Crystal  Symmetry  Theory  Magnetic moment per atom [Bohr magnetons per atom]
HgZn₁₅Ge₁₅Sb₃₂Po  P4̄  HSEsol  0.00
Hf2N3H2  C2/m  r2SCAN+D4  0.00